First-principles data

With HSE06 on r2SCAN geometries, we obtain for the coherent twin boundary on (111) in GaAs (F-43m) (a rotation twin, under 2% compressive biaxial strain in the plane) a potential energy offset for electrons across the fault, cation-face side minus anion-face side of -0.004 eV.
Calculations on the I2 stacking fault on (0001) in InN (P63mc) (under 2% compressive biaxial strain in the plane) with HSE06 on r2SCAN geometries yield a potential energy offset for electrons across the fault, cation-face side minus anion-face side of -0.161 eV.
With HSE06 on r2SCAN geometries, we obtain for the I1 stacking fault on (0001) in BeO (No. 186) (under 2% compressive biaxial strain in the plane) a potential energy offset for electrons across the fault, cation-face side minus anion-face side of -0.099 eV.
Calculations on the inclusion of four cubically stacked layers on (0001) in AlN (No. 186) (both faces together) with PBEsol on r2SCAN geometries yield a potential energy offset for electrons across the fault, cation-face side minus anion-face side of -1.09 eV.
Calculations on the extrinsic stacking fault on (0001) in ZnO (No. 186) with HSE06 on r2SCAN geometries yield a potential energy offset for electrons across the fault, cation-face side minus anion-face side of -0.284 eV.
Calculations on the coherent twin boundary on (111) in InSb (No. 216) (a rotation twin, under 2% compressive biaxial strain in the plane) with HSE06 on r2SCAN geometries yield a potential energy offset for electrons across the fault, cation-face side minus anion-face side of -0.004 eV.
Calculations on the intrinsic stacking fault on (111) in AlAs (F-43m) (under 3% tensile strain along the plane's normal, counting the work against that constant stress) with HSE06 on r2SCAN geometries yield a potential energy offset for electrons across the fault, cation-face side minus anion-face side of 0.040 eV.
With HSE06 on r2SCAN geometries, we obtain for the extrinsic stacking fault on (111) in BN (F-43m) a potential energy offset for electrons across the fault, cation-face side minus anion-face side of 0.088 eV.